Calculated properties

Formula; Space group; System; Functional; Surface energy [J/m2]
NbVMo3; Cmcm; (001) surface, 8.8 Å film; r2SCAN+rVV10; 3.10